Q: What does r2SCAN+rVV10 give for the reaction [C6H5FN]* + Ru(tmm)(CO)3 → [C6H5FN]Ru(tmm)(CO)2* + CO (Ru(tmm)(CO)3 = tricarbonyl(trimethylenemethane)ruthenium) at a full inhibitor layer of FC6H4NH2 (bound by FC6H4NH2 → C6H5NF* + ½ H2; 2.5 per nm²) on bare (0001) face of ruthenium (1.57 nm² periodic slab model) (remark: not checked against measurements; an unconfirmed saddle)?
A: The transition-state energy (relative to the separated reactants) is 0.89 eV and the activation barrier (from the adsorbed state) is 1.60 eV.

Task: estimate the transition-state theory on r2SCAN+rVV10 result for the reaction O-H* + Ru(EtCp)2 → O-Ru(EtCp)* + EtCpH (Ru(EtCp)2 = bis(ethylcyclopentadienyl)ruthenium) at a full inhibitor layer of 1,3-dimethylimidazol-2-ylidene (bound by IMe + H* → C5H9N2*; 0.7 per nm²) on amorphous SiO₂ with 4.1×10¹⁴ OH/cm² (1.45 nm² surface unit cell, gas-phase pressure of 10 Pa) (remark: not checked against measurements; one patch of a glass that a learned potential made; the product can fall back, so it assumes a further step that takes 1 s; the slab has a lower form; with estimated vibrations).
Answer: log10 of the net rate per site in s⁻¹, ignoring competing reactions (250 °C) -14.7 and log10 of the net rate per site in s⁻¹, ignoring competing reactions (350 °C) -12.1

Task: estimate the rev-vdW-DF2//r2SCAN+rVV10 result for the reaction MoCl5 → MoCl4* + Cl* (opening one of the surface's Si-Si bonds) on Si(110), with one H on each top Si atom (1.25 nm² cell) (remark: r2SCAN+rVV10 missed its lab check on barriers; a higher saddle may lie on the way; a spin crossing wasn't calculated; other bonds change too).
Answer: activation barrier (from the adsorbed state) 1.32 eV, transition-state energy (relative to the separated reactants) 0.84 eV and largest barrier from a minimum on the path itself 1.42 eV

Q: What does ωB97M-V//r2SCAN+rVV10 give for the reaction Ru(C5H5)* + H2 → RuH(C5H5)* + H* (with that H on an atom that held the fragment) on amorphous Al₂O₃ with 7.2 OH/nm² after ruthenocene reacts as O-H* + RuCp2 → O-Ru(C₅H₅)* + CpH (1.11 nm² periodic slab model) (remark: not checked against measurements; one patch of a glass that a learned potential made; the slab has a lower form)?
A: The transition-state energy (relative to the separated reactants) is 0.92 eV and the reaction energy (from the separated reactants to the adsorbed products) is 0.10 eV.

Task: estimate the transition-state theory on rev-vdW-DF2//r2SCAN+rVV10 result for the reaction O-H* + Hf(NEtMe)4 → O-Hf(NEtMe)3* + HNEtMe (Hf(NEtMe)4 = tetrakis(ethylmethylamido)hafnium) on amorphous HfO₂ with 6.7×10¹⁴ OH/cm² (1.19 nm² surface unit cell, gas-phase pressure of 10 Pa) (remark: this method missed its lab check on sticking probabilities; an upper limit; one patch of a glass that a learned potential made).
Answer: log10 of the reaction probability per collision (250 °C) 0.0

Q: What does r2SCAN+rVV10 give for the reaction RuCp2 → C10H9Ru* + H* (by C-H scission; RuCp2 = bis(cyclopentadienyl)ruthenium) on bare (111) face of iridium (1.02 nm² periodic slab model) (remark: this method missed its lab check on barriers; a higher saddle may lie on the way)?
A: The transition-state energy (relative to the separated reactants) is -1.12 eV.

Q: What does transition-state theory on rev-vdW-DF2//r2SCAN+rVV10 give for the reaction O-H* + Ru(EtCp)2 → O-Ru(EtCp)* + EtCpH (Ru(EtCp)2 = bis(ethylcyclopentadienyl)ruthenium) at a full inhibitor layer of (dimethylamino)trimethylsilane (bound by SiMe3(NMe2) + H* → SiC3H9* + C2H7N; 2.3 per nm²), less one molecule per cell, on hydroxylated rutile SnO₂(110) (4.7 terminal and 4.7 bridging OH per nm²) (1.29 nm² surface unit cell, gas-phase pressure of 10 Pa) (remark: not checked against measurements; from a constrained structure, not a true saddle; sensitive to the slab's thickness; the product can fall back, so it assumes a further step that takes 1 s; with estimated vibrations)?
A: The log10 of the net rate per site in s⁻¹, ignoring competing reactions (150 °C) is -18.3, the log10 of the net rate per site in s⁻¹, ignoring competing reactions (250 °C) is -14.6 and the log10 of the net rate per site in s⁻¹, ignoring competing reactions (350 °C) is -11.9.

Q: What does r2SCAN+rVV10 give for the reaction Ru(EtCp)2 → Ru(EtCp)* + EtCp* (Ru(EtCp)2 = bis(ethylcyclopentadienyl)ruthenium) on bare (111) face of rhodium (0.99 nm² periodic slab model) (remark: crowded by its periodic images; r2SCAN+rVV10's magnetism here may be an artefact)?
A: The Ru-C distance at the transition state (a bond that the reaction breaks, shortest of 5) is 2.38 Å, the Ru-C distance at the transition state (a bond that the reaction breaks, longest of 5) is 4.64 Å, the lower bound on the transition state's imaginary frequency is 118 cm-1 and the zero-point correction to the transition-state energy (relative to the separated reactants) is -0.15 eV.

Task: estimate the transition-state theory on rev-vdW-DF2//r2SCAN+rVV10 result for tetrakis(tert-butoxo)hafnium adsorbed on amorphous InGaZnO4 with 6.9 OH per nm² (2.33 nm² cell) (remark: not checked against measurements; includes a rearrangement of the surface; one patch of a glass that a learned potential made; the adsorbed molecule has a nearly broken bond; the slab has a lower form).
Answer: Arrhenius activation energy of molecular desorption (250 °C) 2.18 eV, log10 of the rate constant of molecular desorption in s⁻¹ (150 °C) -3.4, log10 of the rate constant of molecular desorption in s⁻¹ (250 °C) 1.6, log10 of the rate constant of molecular desorption in s⁻¹ (350 °C) 5.0 and log10 of the rate constant of molecular desorption in s⁻¹ (450 °C) 7.4

Task: estimate the r2SCAN+rVV10 result for (cyclopentadienyl)tris(dimethylamido)hafnium adsorbed on a full inhibitor layer of octylphosphonic acid (bound by OctPO3H2 → PC8H18O3* + ½ H2; 5.4 per nm²) on bare (110) face of tungsten (1.48 nm² periodic slab model) (remark: not checked against measurements).
Answer: molecular adsorption energy (negative if bound) -0.64 eV

Q: What does r2SCAN+rVV10 give for the reaction MoCl5 → MoCl4* + Cl* at a full inhibitor layer of ethanol (bound by EtOH + OH* → C2H5O* + H2O; 3.4 per nm²) on amorphous WO₃ with 4.1 OH/nm² (model of the native oxide on W) (1.46 nm² periodic slab model) (remark: one patch of a glass that a learned potential made)?
A: The Bader charge of the reacting W atom at the transition state is 2.99 e, the Bader charge of the reacting O atom at the transition state is -1.01 e, the Bader charge of the reacting Mo atom at the transition state is 2.21 e and the Bader charge of the reacting Cl atom at the transition state is -0.55 e.

Q: What does r2SCAN+rVV10 give for the reaction RuO4 → RuO3* + O* at a full inhibitor layer of isopropanol (bound by iPrOH → C3H7O* + ½ H2; 3.4 per nm²), less one molecule per cell, on bare Cu(111) (1.48 nm² cell)?
A: The Bader charge of the reacting Ru atom at the transition state is 1.50 e and the Bader charge of the reacting O atom at the transition state is -1.03 e.

Q: What does r2SCAN+rVV10 give for the reaction C4H12NOSi* + H2O → C4H13NOSi + OH* at a full inhibitor layer of bis(dimethylamino)dimethylsilane (bound by SiMe2(NMe2)2 + H* → SiC4H12N* + C2H7N; 2.0 per nm²) on amorphous MoO₃ slab with a surface OH density of 4.1 per nm², modeling the native oxide on molybdenum (1.46 nm² periodic slab model) (remark: this method missed its lab check on layers' densities and losses; from a constrained structure, not a true saddle; one patch of a glass that a learned potential made)?
A: The activation barrier (from the adsorbed state) is 1.60 eV and the transition-state energy (relative to the separated reactants) is 0.70 eV.

Task: estimate the transition-state theory on r2SCAN+rVV10 result for the reaction [C3H7O]* + MoO2Cl2 → Cl* + [C3H7O]MoO2Cl at a full inhibitor layer of isopropanol (bound by iPrOH → C3H7O* + ½ H2; 5.0 per nm²) on clean TiN(100) (1.78 nm² surface unit cell, gas-phase pressure of 10 Pa) (remark: not checked against measurements; from a constrained structure, not a true saddle; in the adsorbed product the ligand only bridges to the surface; the products lie above the transition state; the top may be a constrained point on the way into the layer; with estimated vibrations).
Answer: log10 of the reverse rate constant in s⁻¹ (400 °C) 11.5

Q: What does r2SCAN+rVV10 give for the reaction MoF6 → MoF5* + F* at a full inhibitor layer of aniline (bound by aniline → C6H6N* + ½ H2; 2.6 per nm²) on bare (110) face of molybdenum (1.54 nm² periodic slab model) (remark: not checked against measurements; the adsorbed precursor is ionized, so this holds only at about one per cell; the inhibitors move aside, over an unknown barrier)?
A: The activation barrier (from the adsorbed state) is 0.99 eV.

Q: What does rev-vdW-DF2//r2SCAN+rVV10 give for the reaction MoO(OH)(acac)2* + H2 → (MoO(OH)(acac)2·H2)* (with its H-H bond parted) on AlN(0001), with NH2 on three in four of the top Al atoms and NH3 on the rest, carrying the product of N-H* + MoO2(acac)2 → N-MoO(OH)(acac)2* (1.00 nm² cell) (remark: not checked against measurements; its electronic state is in doubt; the path was followed in a higher electronic state; the polar slab has an unscreened field; the precursor's own reaction is doubtful; the reference surface relaxed to a lower form)?
A: The reaction energy (from the separated reactants to the adsorbed products) is 0.15 eV.

Task: estimate the rev-vdW-DF2//r2SCAN+rVV10 result for the reaction N-[C6H12BO2]* + Ru(EtCp)2 → N-Ru(EtCp)* + [C6H12BO2]EtCp (Ru(EtCp)2 = bis(ethylcyclopentadienyl)ruthenium) at a full inhibitor layer of pinacolborane (bound by HBpin + H* → BC6H12O2* + H2; 1.7 per nm²), less one molecule per cell, on amorphous Si₃N₄, surface groups: 4.3 NH₂/nm² + 4.3 NH/nm² (1.16 nm² periodic slab model) (remark: not checked against measurements; from a constrained structure, not a true saddle; its edge-sharing tetrahedra may be unusually reactive; one patch of a glass that a learned potential made; the slab has a lower form).
Answer: transition-state energy (relative to the separated reactants) 5.01 eV and activation barrier (from the adsorbed state) 6.06 eV

Q: What does transition-state theory on optB88-vdW//r2SCAN+rVV10 give for the reaction O-H* + Ru(EtCp)2 → O-Ru(EtCp)* + EtCpH (Ru(EtCp)2 = bis(ethylcyclopentadienyl)ruthenium) at a full inhibitor layer of acetylacetone (enol) (bound by Hacac + OH* → C5H7O2* + H2O; 2.5 per nm²) on model ruthenium native oxide, disordered RuO₂ on Ru(0001), OH density 3.8 per nm² (1.57 nm² surface unit cell, gas-phase pressure of 10 Pa) (remark: not checked against measurements; its electronic state is in doubt; one patch of a glass that a learned potential made; with estimated vibrations)?
A: The log10 of the net rate per site in s⁻¹, ignoring competing reactions (150 °C) is -28.2, the log10 of the net rate per site in s⁻¹, ignoring competing reactions (250 °C) is -20.6 and the log10 of the net rate per site in s⁻¹, ignoring competing reactions (350 °C) is -17.1.

Q: What does HSE06-D3(BJ)//r2SCAN+rVV10 give for the reaction O-H* + MoO2Cl2 → O-MoO2Cl* + HCl at a full inhibitor layer of 3-hexyne (bound by hexyne + H* → C6H11*; 2.8 per nm²) on wurtzite CoO(0001) with 5.7 bridging OH per nm² (a model of native cobalt oxide) (1.40 nm² periodic slab model) (remark: not checked against measurements; a higher saddle may lie on the way; an unconfirmed saddle)?
A: The transition-state energy (relative to the separated reactants) is 0.65 eV, the activation barrier (from the adsorbed state) is 1.05 eV and the shift of the transition-state energy by the inhibitor (inhibited less uninhibited surface, each at its best site) is 2.18 eV.

Task: estimate the optB88-vdW//r2SCAN+rVV10 result for the reaction [C4H9O3P]H* + MoO2Cl2 → [C4H9O3P]MoO2Cl* + HCl at a full inhibitor layer of butylphosphonic acid (bound by BuPO3H2 → PC4H10O3* + ½ H2; 4.8 per nm²) on bare (111) face of platinum (1.67 nm² periodic slab model) (remark: not checked against measurements; a chelated product may be lower).
Answer: reaction energy (from the separated reactants to the adsorbed products) 0.09 eV and reaction energy (from the separated reactants to the separated products) 0.39 eV

Q: What does transition-state theory on optB88-vdW//r2SCAN+rVV10 (no better than guessing on published processes) give for the initial uptake of bis(cyclopentadienyl)ruthenium with no inhibitor on bare Ru(0001) versus amorphous Si2N2O with 1.7 NH2, 3.4 OH and 3.4 NH per nm² (precursor at 10 Pa) (remark: r2SCAN+rVV10 missed its lab check on sticking probabilities; first steps on ideal surfaces, not a film's selectivity; one patch of a glass that a learned potential made; the limits are for a further step that takes 1 s or no time; the slab has a lower form; this approach missed its lab check on selectivity; uptake on Ru(0001) may be too high)?
A: The lower limit of log10 of the uptake rate on Ru(0001) over that on Si2N2O (150 °C) is 18.8 and the upper limit of log10 of the uptake rate on Ru(0001) over that on Si2N2O (150 °C) is 22.4.

Q: What does transition-state theory on HSE06-D3(BJ)//r2SCAN+rVV10 give for the reaction O-H* + Ru(PhEt)(Et-chd) → O-Ru(Et-chd)(PhEt·H)* (Ru(PhEt)(Et-chd) = (1-ethyl-1,4-cyclohexadiene)(ethylbenzene)ruthenium) on amorphous Si2N2O with 1.7 NH2, 3.4 OH and 3.4 NH per nm² (1.18 nm² cell, gas at 10 Pa) (remark: r2SCAN+rVV10 missed its lab check on sticking probabilities; a higher saddle may lie on the way; a lower path may exist; an unconfirmed saddle; crowded by its periodic images; from a constrained structure, not a true saddle; its edge-sharing tetrahedra may be unusually reactive; one patch of a glass that a learned potential made; the product can fall back, so it assumes a further step that takes 1 s; the slab has a lower form; with estimated vibrations)?
A: The log10 of the net rate per site in s⁻¹, ignoring competing reactions (150 °C) is -19.3, the log10 of the net rate per site in s⁻¹, ignoring competing reactions (250 °C) is -18.7, the log10 of the net rate per site in s⁻¹, ignoring competing reactions (350 °C) is -18.3 and the log10 of the net rate per site in s⁻¹, ignoring competing reactions (450 °C) is -18.0.

Task: estimate the rev-vdW-DF2//r2SCAN+rVV10 result for H2 adsorbed on amorphous Ta2O5 with 4.7 OH per nm², carrying the product of O-H* + Ru(cymene)(chd) → O-Ru(cymene)(chd·H)* (1.27 nm² cell) (remark: not checked against measurements; one patch of a glass that a learned potential made; the slab has a lower form).
Answer: molecular adsorption energy (negative if bound) -0.12 eV

Task: estimate the transition-state theory on r2SCAN+rVV10 result for the reaction Ge-H* + GeCl4 → Ge-Cl* + GeHCl3 on Si0.5Ge0.5(100)-(2×1), with one H on each dimer atom (1.22 nm² cell, gas at 10 Pa) (remark: this method missed its lab check on sticking probabilities; a lower path may exist; one random arrangement of the alloy).
Answer: log10 of the net rate per site in s⁻¹, ignoring competing reactions (150 °C) -10.0, log10 of the net rate per site in s⁻¹, ignoring competing reactions (250 °C) -8.0, log10 of the net rate per site in s⁻¹, ignoring competing reactions (350 °C) -6.6 and log10 of the net rate per site in s⁻¹, ignoring competing reactions (450 °C) -5.6